{"compound": "alpha-Al2O3", "space_group": "R-3c", "system": "Y on Al's site next to Zn on Al's site, charge +2, spin 3/2, about C1 symmetry, nucleus: O with 3 Al at 1.90 to 1.96 Å, 2.81 Å from the atom with the most spin", "method": "HSE06", "remark": "the ground state is unsure", "¹⁷O principal hyperfine coupling constant (smallest in magnitude) [MHz]": 18.8, "oxygen-17 hyperfine interaction tensor eigenvalue with the middle absolute value [MHz]": 19.9, "¹⁷O HFC principal value A_ii (greatest in magnitude) [MHz]": -90.4, "core contribution to the ¹⁷O Fermi contact term [MHz]": 31.2}